Simulation summary

Calculations on Sc on Hf's site next to Ta on Hf's site in HfZrO4 (space group Pc) (polar orthorhombic phase, Hf and Zr in alternate (001) planes, charge 0, atom: Ta with 7 O at 1.94 to 2.21 Å, part of the defect) with PBEsol ΔSCF on r2SCAN geometries (remark: such values missed their lab check, which had only other elements; the frozen core may make Ta's shifts 10 to 20% too large) yield a core-level Ta 4f binding-energy shift (relative to Ta on Hf's site at charge +1) of -0.18 eV.
Calculations on a substitutional scandium impurity at the hafnium site in ferroelectric orthorhombic HfO₂ (net spin 1 μB at charge 0 and 0 μB at charge -1) with r2SCAN meta-GGA (remark: the same atoms are lower as another defect; from an extrapolated curve; such values missed their lab check) yield a relaxation energy (charge 0, from the geometry of charge -1) of 0.75 eV and a Huang Rhys factor (charge 0, from the geometry of charge -1) of 24.
With r2SCAN meta-GGA, we obtain for an In atom (bonded to 5 O; 3.30 Å from the defect) at an O vacancy (charge +2; the missing O was bonded to 2 In, 1 Ga and 1 Zn; nearest metals Ga at 2.1 Å, Zn at 2.4 Å, In at 2.4 Å, In at 2.7 Å and Ga at 3.0 Å) in amorphous mixed oxide of indium, gallium and zinc in the atomic proportions 2:1:2 (remark: such values missed their lab check, which had only other elements; a learned potential made the glass; includes a lasting rearrangement of the glass) a quadrupole coupling C_Q of ¹¹⁵In of 162 MHz and a field-gradient asymmetry η of 0.58.
With HISS, we obtain for interstitial F in amorphous In-Zn oxide (In:Zn = 2:1) (at a site where it rests at charge -1 as a fluoride ion, with F bonded to Zn at 1.91 Å, Zn at 2.22 Å, In at 2.37 Å, Fermi level at the conduction band minimum, against ½F2) (remark: a learned potential made the glass; not checked against measurements; one site in one model; includes a lasting rearrangement of the glass) a formation energy (charge -1) of -3.82 eV.
With ωB97M-V//ωB97X-D3(BJ), we obtain for the gas-phase ligand exchange via proton transfer TaBr₅ + (CH₃)₂NNH₂ → Ta(CH₃N(CH₃)NH)Br₄ + HBr (remark: this method missed its lab check on transition metals' reaction enthalpies) a reaction enthalpy at 298 K of -41.8 kJ/mol, a Gibbs energy of reaction at 100 °C and 1 bar of -32.9 kJ/mol, a Gibbs energy of reaction at 200 °C and 1 bar of -30.6 kJ/mol, a Gibbs energy of reaction at 300 °C and 1 bar of -28.6 kJ/mol and a Gibbs energy of reaction at 400 °C and 1 bar of -26.6 kJ/mol.
With DFT (PBEsol), we obtain for Na-substituted perovskite KTaO₃ (4 Na on K sites per 8 formula units) (one quasi-random cell, stress-free, space group Pmmm, pseudocubic axes a ≤ b ≤ c) (remark: the same calculation in r2SCAN+rVV10 missed its lab check; functionals give different space groups; the soft mode is very sensitive to the pseudopotentials) a soft-mode frequency along a of 55 cm-1, a soft-mode frequency along b of 38 cm-1, a soft-mode frequency along c of 45 cm-1, a soft-mode share of the ionic permittivity along a of 0.83, a soft-mode share of the ionic permittivity along b of 0.94 and a soft-mode share of the ionic permittivity along c of 0.94.
With r2SCAN+rVV10, we obtain for wurtzite Al₀.₇₅Sc₀.₂₅N with 2.08% Zn and 2.08% Zr on the cation sublattice (stress-free, one quasi-random Al34Sc12ZrZnN48 cell, lowest unconstrained path found for polarization reversal in 48 formula units) (remark: not checked against measurements) a switching barrier of 73.0 meV per formula unit.
Calculations on an O atom (bonded to 1 In and 2 Ga; 3.31 Å from the defect) at interstitial H (charge -1; as a hydroxyl; nearest metals Ga at 2.6 Å, Ga at 2.6 Å, Ga at 2.7 Å, Ga at 2.8 Å and Ga at 3.0 Å) in indium gallium oxide (amorphous, 1 In per 5 Ga) with LAK on r2SCAN geometries (remark: such values missed their lab check; a learned potential made the glass; metals trap two of the electrons, and in HSE06 such forms are almost never as stable as charge +1; includes a lasting rearrangement of the glass) yield a quadrupole coupling C_Q of ¹⁷O of 5.72 MHz.
Calculations on the third transition state in the aqueous cleavage of the Si-H bond of SiH3-H by OH⁻ with N(CH3)4⁺ (3 further explicit waters, etchant at 1 mol/L, its parts already together, associative path; at this point: H transfer) with B3LYP-D4/C-PCM yield a Si-H distance (bond to the leaving group) of 3.424 Å and a magnitude of the imaginary frequency of 624 cm-1.
With DD-r2SCAN, we obtain for Au on Ti's site in tetragonal SrTiO3 (space group I4/mcm) (net spin 1 μB at charge -2 and 0 μB at charge -3) (remark: one charge is never the lowest (negative U); depends on the cell's size; may include a distortion of the host itself) a transition level above valence band (-2/-3) of 2.51 eV and a transition level below conduction band (-2/-3) of 1.24 eV.
With transition-state theory on HSE06-D3(BJ)//r2SCAN+rVV10 with a ωB97M-V cluster correction, we obtain for the reaction O-SiH2(NEt2)* + H2O → O-SiH(NEt2)(OH)* + H2 (co-reactant's ligand exchange; following O-H* + SiH2(NEt2)2 → O-SiH2(NEt2)* + HNEt2; the grafted Si is bonded to one O of the surface) on hydroxylated α-cristobalite SiO₂(101) (single silanols, 4.9 OH/nm²) (1.63 nm² cell) (remark: r2SCAN+rVV10 missed its lab check on barriers; a higher saddle may lie on the way) a log10 of the rate constant of crossing the barrier in s⁻¹ (from the adsorbed state, 300 °C) of -2.9 and a log10 of the rate constant of crossing the barrier in s⁻¹ (from the adsorbed state, 400 °C) of -0.8.
With r2SCAN+rVV10, we obtain for polar o-HfO₂ co-doped with cation-site La (6.25%) and anion-site H (3.12%) (stress-free, one quasi-random Hf30La2O62H2 cell, uniform polarization reversal with oxygen crossing the cation planes, through Pbcm) (remark: not checked against measurements) a switching barrier of 156.3 meV per formula unit, an energy of the reversed state relative to the start, with the dopants left in place of -0.1 meV per formula unit and a spontaneous polarization (half the charge switched along c) of 66.4 μC/cm².
With r2SCAN on HSE06 geometries, we obtain for Ti on Mg's site in MgO (space group Fm-3m) (charge 0, spin 1, about C2h symmetry, nucleus: O with 5 Mg at 2.07 to 2.12 Å and 1 Ti at 2.14 Å, 2.14 Å from the atom with the most spin, mean of 4 alike) (remark: in a test radical the isotropic part was over 25% off the all-electron value) an isotropic ¹⁷O hyperfine coupling a of -0.77 MHz and an axial ¹⁷O hyperfine coupling b (A∥ = a + 2b) of -1.92 MHz.
With r2SCAN with half a core hole, we obtain for an O atom (neighbours In at 2.09 Å (which has 5 O), In at 2.19 Å (5 O), In at 2.25 Å (6 O)) in indium zinc oxide (amorphous, 5 In per 1 Zn) (defect-free, quenched sample 5, 1 eV broadening, energy scale calibrated to ZnO's measured peak) (remark: not checked against measurements; a learned potential made the glass) a peak cross-section of the O K-edge absorption (1st of 3 peaks) of 1.10 Mb, a peak cross-section of the O K-edge absorption (2nd of 3 peaks) of 0.69 Mb and a peak cross-section of the O K-edge absorption (3rd of 3 peaks) of 0.49 Mb.
With RPBE//rev-vdW-DF2, we obtain for Ir(MeCp)(chd) adsorbed on Ir(211) precovered with 1.6 (MeCp) per nm² (1.82 nm² cell, chd: 1,3-cyclohexadiene) (remark: the same calculation in rev-vdW-DF2 missed its lab check on clean surfaces; an adsorbate's ring lies on the surface, and has nearly left its metal) an adsorption energy (negative if bound) of 1.12 eV.
Calculations on an O vacancy holding one H (charge +1) in amorphous mixed oxide of indium, gallium and zinc in the atomic proportions 2:1:3 with r2SCAN meta-GGA (remark: not checked against measurements; a learned potential made the glass; without the cell's charged background, about 0.2 eV higher per unit of positive charge; with the core hole its sign may differ; some sites include a lasting rearrangement of the glass) yield an initial-state O 1s binding-energy shift (averaged over the O within 4 Å of the defect, relative to the same atoms without it, mean over 21 sites) of 0.12 eV, an initial-state O 1s binding-energy shift (averaged over the O within 4 Å of the defect, relative to the same atoms without it, lowest of 21 sites) of -0.03 eV and an initial-state O 1s binding-energy shift (averaged over the O within 4 Å of the defect, relative to the same atoms without it, highest of 21 sites) of 0.24 eV.
With HSE06 hybrid DFT, we obtain for V_O defect in the interface region of a-La₂O₃ on a-HfO₂ (0.5 Å into the amorphous La2O3 from interface 1, at a site bonded to 1 Hf + 3 La) (remark: one site in one model) a net spin moment (charge state +2) of 0.00 μB and a shortest distance across the vacancy, La-La (charge state +2) of 3.45 Å.
Calculations on an O atom (neighbours Zn at 1.94 Å (which has 4 O), Zn at 1.95 Å (4 O), In at 2.11 Å (5 O); 3.9 Å from the defect) at an O vacancy (charge 0; the missing O was bonded to 1 In and 3 Zn; nearest metals Zn at 1.6 Å, Zn at 2.1 Å, Zn at 2.3 Å, In at 2.6 Å and Zn at 3.3 Å) in indium zinc oxide (amorphous, 1 In per 5 Zn) (1 eV broadening, energy scale calibrated to ZnO's measured peak) with r2SCAN with half a core hole (remark: not checked against measurements; a learned potential made the glass) yield a peak cross-section of the O K-edge absorption (1st of 3 peaks) of 0.90 Mb, a peak cross-section of the O K-edge absorption (2nd of 3 peaks) of 0.97 Mb and a peak cross-section of the O K-edge absorption (3rd of 3 peaks) of 0.45 Mb.
With r2SCAN meta-GGA, we obtain for the complex formed by a substitutional aluminum impurity at the zinc site and a zinc vacancy in GaInO₄Zn (space group P2/m, No. 10) (with its cations ordered, net spin 1 μB at charge 0 and 0 μB at charge -1) (remark: one charge is never the lowest (negative U)) a mass-weighted displacement ΔQ between the charge states (0/-1) of 1.12 amu^½ Å and a largest displacement of an atom between the charge states (0/-1) of 0.05 Å.
Calculations on interstitial Ar in wurtzite BeO (space group P63mc) with HSE06 hybrid DFT (remark: the carriers may be the host's own; a lower state may be missing; the guest may have taken a host atom's site; this method missed its lab check) yield a highest stable charge of 2 e.
Calculations on the fluorine-on-oxygen substitutional defect in amorphous indium-gallium-zinc oxide (In:Ga:Zn molar ratio of 5:1:3) (at an O site originally bonded to Zn at 2.10 Å, In at 2.10 Å, In at 2.12 Å, In at 2.33 Å) with DD-PBE0 (remark: a learned potential made the glass; not checked against measurements; one site in one model) yield a Fermi level, counted upwards from the conduction band minimum, at which the ion takes two electrons and parts into a neutral O vacancy and a distant ion (charge +1) of 0.42 eV.
With optB88-vdW//rev-vdW-DF2, we obtain for the elementary step CHCHCHCHC* → CHCHC* + C₂H₂* over Si/Ti-terminated C54-TiSi₂(131) with lattice axes ordered a < b < c (remark: the same calculation in rev-vdW-DF2 missed its lab check; the barrier may be too low, as DFT didn't follow the whole path) an activation barrier from the adsorbed reactant of 1.21 eV.
Calculations on the complex formed by a substitutional silicon impurity at the gallium site and a substitutional zinc impurity at the gallium site in wurtzite GaN (charge 0, C1 symmetry, local vibrational mode: the 5th highest of 8, mostly of atoms other than the defect's Si, in a phonon gap) with r2SCAN meta-GGA yield a share of the mode's kinetic energy (on an N 1.74 Å from the defect's Si) of 0.55, a share of the mode's kinetic energy (on an N 1.79 Å from the defect's Si, the higher in share of 2 such) of 0.10, a share of the mode's kinetic energy (on an N 1.79 Å from the defect's Si, the lower in share of 2 such) of 0.08, a share of the mode's kinetic energy (on an N 1.78 Å from the defect's Si) of 0.08 and a share of the mode's kinetic energy (on the defect's Si) of 0.04.
Calculations on the reaction Co(CO)₃(NO)* → Co(CO)₃* + NO* on Al/Co-terminated CoAl(110) precovered with 2.2 CH₃CH(CH₂)CH₃ per nm² (0.91 nm² cell) with harmonic transition-state theory on optB88-vdW//rev-vdW-DF2 (remark: the same calculation in rev-vdW-DF2 missed its lab check on clean surfaces' barriers; the layer rearranges into a higher form than its reference, and a lower one may exist; the barrier may be far too high, as the top wasn't joined to the reactant; no saddle, as the path falls straight to the products; may be too fast, as any rise to the separated fragments isn't counted) yield a log10 of the reaction probability per collision from the gas (300 °C, if the layer doesn't block it) of 0.0.
Calculations on a Ga atom (bonded to 6 O; 3.65 Å from the defect) at interstitial H (charge -1; as a hydroxyl; nearest metals Ga at 2.4 Å, Ga at 2.6 Å, In at 2.6 Å, Ga at 2.7 Å and In at 3.0 Å) in indium gallium oxide (amorphous, 1 In per 2 Ga) with r2SCAN meta-GGA (remark: such values missed their lab check; a learned potential made the glass; metals trap two of the electrons, and in HSE06 such forms are almost never as stable as charge +1; the sign means little, as η is near 1) yield a quadrupole coupling C_Q of ⁷¹Ga of 8.1 MHz and a field-gradient asymmetry η of 0.91.
Calculations on an O atom (bonded to 3 Ga; 2.97 Å from the defect) at interstitial H (charge +1; as a hydroxyl; nearest metals Zn at 2.2 Å, Zn at 2.6 Å, Ga at 2.7 Å, Ga at 2.8 Å and In at 2.9 Å) in amorphous mixed oxide of indium, gallium and zinc in the atomic proportions 1:2:1 with r2SCAN meta-GGA (remark: not checked against measurements; a learned potential made the glass; without the cell's charged background, about 0.2 eV higher per unit of positive charge; with the core hole its sign may differ) yield an initial-state O 1s binding-energy shift (relative to its element's mean in the defect-free film) of 0.03 eV and an initial-state O 1s binding-energy shift (relative to the same atom without the defect) of -0.06 eV.
With G0W0@ωB97X-D3(BJ)//ωB97X-D3(BJ), we obtain for gaseous GeMeCl2 (name: dichloro(methyl)germanium) (remark: not checked against measurements) a binding energy of occupied level 1 (counted from the highest, with levels of like energy grouped) of 9.0 eV, a binding energy of occupied level 2 (counted from the highest, with levels of like energy grouped) of 11.5 eV, a binding energy of occupied level 3 (counted from the highest, with levels of like energy grouped) of 11.7 eV, a binding energy of occupied level 4 (counted from the highest, with levels of like energy grouped) of 12.0 eV, a binding energy of occupied level 5 (counted from the highest, with levels of like energy grouped) of 12.3 eV and a binding energy of occupied level 6 (counted from the highest, with levels of like energy grouped) of 12.7 eV.
With LDA on r2SCAN+rVV10 geometries, we obtain for a shorted metal/ZnO/metal structure ((0001)-oriented wurtzite film, Hf(0001) electrodes) (8 cation planes thick, hcp Hf strained to fit the film, single domain) (remark: the same calculation in r2SCAN+rVV10 missed its lab check; an interface reacted; sensitive to the k-mesh; a band edge is near the Fermi level in r2SCAN+rVV10, so carriers may spill into the film; includes any change in the interface's bonding) a change in the electron barrier on polarization switching (pointing away from the electrode minus toward it) of -0.23 eV.
With r2SCAN meta-GGA, we obtain for NbAl3 (space group I4/mmm) (D022 structure, in uniaxial strain normal to (110), lateral lattice held) a distance between the Nb-Al neighbours that the load stretches most (at 15% tensile strain) of 3.116 Å, a distance between the Nb-Al neighbours that the load stretches most (at 18% tensile strain) of 3.197 Å, a distance between the Nb-Al neighbours that the load stretches most (at 21% tensile strain) of 3.279 Å, a distance between the Nb-Al neighbours that the load stretches most (at 24% tensile strain) of 3.360 Å and a distance between the Nb-Al neighbours that the load stretches most (at 27% tensile strain) of 3.441 Å.
Calculations on vacancy-mediated iron diffusion in MoP (space group P6̄m2, No. 187) (on Mo's site, paired with a vacancy of Mo) with optB86b-vdW on r2SCAN geometries yield a magnetic moment of Fe (at the transition state) of 1.30 μB.
With r2SCAN meta-GGA, we obtain for one chlorine atom introduced into the amorphous Ru₇₀Ta₃₀ structure (in one cell, at the most stable site, with nearby atoms Ru 2.34, Ru 2.38, Ta 2.46, Ta 2.49, Ru 2.84 Å away) (remark: a learned potential made the glass) a vibrational frequency of Cl in the fixed host (lowest of three modes) of 230 cm⁻¹, a vibrational frequency of Cl in the fixed host (middle of three modes) of 273 cm⁻¹ and a vibrational frequency of Cl in the fixed host (highest of three modes) of 297 cm⁻¹.
Calculations on aqueous [Au(C2H4NO2)2]⁺ (square planar, singlet, ligand bound by 2 amine N and 2 carboxyl O; ligand, in any protonation state: glycinate) with ωB97M-V/SMD//B3LYP-D4 with no outer waters yield a Wiberg bond order from Au to the ligand's carboxyl O of 0.41 and a Wiberg bond order from Au to the ligand's amine N of 0.42.